{"formula": "Ta₃WC₄", "sg": "No. 2", "case": "C2/m ordered phase, 42% dissimilar pairs", "xc": "DFT (LDA)", "density [g/cm3]": 15.10, "⟨dNN⟩ [Å]": 2.188}
{"formula": "Ti₄NiCu₃Al₄", "sg": "No. 6", "xc": "DFT (LDA)", "magnetic moment per atom [μ_B/atom]": 0.15}